Calculated properties

formula; system; method; remark; shortest edge of the pseudocubic cell [Å]; middle edge of the pseudocubic cell [Å]; longest edge of the pseudocubic cell [Å]
tetragonal (P42/nmc) HfO2 co-doped with 6.25 at.% Mg and 6.25 at.% W (cation basis); zero external stress, random alloy modelled by one Hf28Mg2W2O64 SQS; r²SCAN+rVV10; "not checked against measurements; the tetragonal cell is distorted, and is tetragonal only on average"; 5.039; 5.048; 5.226
tetragonal (P42/nmc) Hf0.5Zr0.5O2 co-doped with 9.38 at.% Ga and 9.38 at.% P (cation basis); zero external stress, random alloy modelled by one Hf13Zr13Ga3P3O64 SQS; r²SCAN+rVV10; "not checked against measurements; the tetragonal cell is distorted, and is tetragonal only on average"; 5.043; 5.049; 5.178
tetragonal (P42/nmc) phase of ZrO2 doped with Al on 12.5% of cation sites, with 3.12% of the O sites vacant for charge compensation; in-plane cell vectors of the polar phase's (001) plane scaled by +2% biaxial strain, own orientation of lowest energy, one special quasi-random Zr28Al4O62 cell; DFT (LDA); "not checked against measurements; the tetragonal cell is distorted, and is tetragonal only on average"; 4.958; 5.084; 5.273
Pbcn-phase HfO2 with Al and W substituting 12.5% and 6.25% of the cations, respectively; zero external stress, random alloy modelled by one Hf26Al4W2O64 SQS; DFT (r2SCAN); not checked against measurements; 4.840; 5.146; 5.680
Ge-doped tetragonal Hf0.75Zr0.25O2 (P42/nmc) with 6.25% of the cation sites substituted; zero external stress, random alloy modelled by one Hf23Zr7Ge2O64 SQS; DFT (r2SCAN); not checked against measurements; 5.058; 5.063; 5.221
tetragonal (P42/nmc) HfO2 with Lu on 6.25% of the cation sites and compensating vacancies on 1.56% of the O sites; clamped to the polar phase's (111) plane at 0% biaxial strain, in its own lowest orientation, one quasi-random Hf30Lu2O63 cell; DFT (LDA); not checked against measurements; 5.020; 5.031; 5.091
antipolar orthorhombic (Pbca) HfO2 with Y on 12.5% of the cation sites and compensating vacancies on 3.12% of the O sites, with the dopants filling adjacent cation planes in turn, normal to the polar phase's b axis; stress-free, Hf28Y4O62 cell; DFT (PBEsol); -; 5.058; 5.101; 5.220
tetragonal (P42/nmc) HfO2 with Ag on 6.25% of the cation sites and compensating vacancies on 4.69% of the O sites; stress-free, one quasi-random Hf30Ag2O61 cell; hybrid DFT (HSE06); "not checked against measurements; the tetragonal cell is distorted, and is tetragonal only on average"; 5.099; 5.102; 5.142
tetragonal (P42/nmc) phase of Hf0.75Zr0.25O2 doped with Mg on 3.12% of cation sites, with 1.56% of the O sites vacant for charge compensation; zero external stress, random alloy modelled by one Hf23Zr8MgO63 SQS; DFT (LDA); not checked against measurements; 5.010; 5.010; 5.090
antipolar Pbca phase of HfO2 with Al and Nb substituted on 6.25% and 6.25% of the cation sites, respectively; in-plane cell vectors of the polar phase's (001) plane scaled by -2% biaxial strain, own orientation of lowest energy, one special quasi-random Hf28Al2Nb2O64 cell; r²SCAN+rVV10; not checked against measurements; 4.879; 5.130; 5.190
noncentrosymmetric orthorhombic Pca2₁ polymorph of Hf0.5Zr0.5O2; in-plane cell vectors of the polar phase's (101) plane scaled by -1% biaxial strain, own orientation of lowest energy, one special quasi-random Hf16Zr16O64 cell; DFT (r2SCAN); not checked against measurements; 5.000; 5.075; 5.264
antipolar orthorhombic (Pbca) HfO2 with Sr on 6.25% of the cation sites and compensating vacancies on 3.12% of the O sites; clamped to the polar phase's (111) plane at 0% biaxial strain, in its own lowest orientation, one quasi-random Hf30Sr2O62 cell; DFT (r2SCAN); not checked against measurements; 5.039; 5.132; 5.263
antipolar Pbca phase of Hf0.5Zr0.5O2 with Ba and W substituted on 6.25% and 6.25% of the cation sites, respectively; zero external stress, random alloy modelled by one Hf14Zr14Ba2W2O64 SQS; r²SCAN+rVV10; not checked against measurements; 5.067; 5.118; 5.260
polar o-Hf0.5Zr0.5O2 with 6.25% of the cations replaced by Sn; in-plane cell vectors of the polar phase's (001) plane scaled by -2% biaxial strain, own orientation of lowest energy, one special quasi-random Hf15Zr15Sn2O64 cell; DFT (LDA); not checked against measurements; 4.896; 5.097; 5.219
antipolar o-Hf0.5Zr0.5O2 (Pbca) with 18.8% Tm cation substitution compensated by 4.69% vacancies on the O sublattice; zero external stress, random alloy modelled by one Hf13Zr13Tm6O61 SQS; DFT (PBEsol); "not checked against measurements; a more distorted form of the stress-free antipolar phase is lower"; 5.088; 5.127; 5.206
antipolar Pbca phase of ZrO2 with Si and Ce substituted on 6.25% and 6.25% of the cation sites, respectively; zero external stress, random alloy modelled by one Zr28Si2Ce2O64 SQS; DFT (PBEsol); not checked against measurements; 5.040; 5.097; 5.246
antipolar orthorhombic (Pbca) Hf0.5Zr0.5O2 with Ba on 3.12% of the cation sites and Ta on 6.25% of the cation sites; stress-free, one quasi-random Zr15Hf14Ta2BaO64 cell; DFT (PBEsol); not checked against measurements; 5.022; 5.077; 5.248
non-polar orthorhombic (Pbcn) HfO2 with Y on 9.38% of the cation sites and V on 9.38% of the cation sites; stress-free, one quasi-random Hf26Y3V3O64 cell; r²SCAN+rVV10; not checked against measurements; 4.919; 5.171; 5.652
antipolar o-ZrO2 (Pbca) with 18.8% Pr cation substitution compensated by 4.69% vacancies on the O sublattice; zero external stress, random alloy modelled by one Zr26Pr6O61 SQS; DFT (r2SCAN); not checked against measurements; 5.178; 5.203; 5.297
tetragonal (P42/nmc) HfO2 co-doped with 9.38 at.% Ga and 9.38 at.% V (cation basis); zero external stress, random alloy modelled by one Hf26Ga3V3O64 SQS; r²SCAN+rVV10; "not checked against measurements; the tetragonal cell is distorted, and is tetragonal only on average"; 5.004; 5.031; 5.252
antipolar Pbca phase of HfO2 with Ba and Nb substituted on 6.25% and 12.5% of the cation sites, respectively; zero external stress, random alloy modelled by one Hf26Nb4Ba2O64 SQS; r²SCAN+rVV10; not checked against measurements; 5.025; 5.085; 5.256
co-substituted antipolar Pbca-Hf0.5Zr0.5O2 with Sc at a cation fraction of 3.12% and F at an anion fraction of 1.56%; zero external stress, random alloy modelled by one Zr16Hf15ScO63F SQS; r²SCAN+rVV10; not checked against measurements; 5.012; 5.069; 5.238
ZrO2 in the monoclinic P21/c phase, Sc substituting on 6.25% of cation sites and Cl on 3.12% of anion sites; zero external stress, random alloy modelled by one Zr30Sc2O62Cl2 SQS; DFT (r2SCAN); not checked against measurements; 5.163; 5.275; 5.291
polar o-Hf0.5Zr0.5O2 with 12.5% of the cations replaced by Ti; in-plane cell vectors of the polar phase's (111) plane scaled by +2% biaxial strain, own orientation of lowest energy, one special quasi-random Hf14Zr14Ti4O64 cell; DFT (r2SCAN); not checked against measurements; 5.044; 5.081; 5.341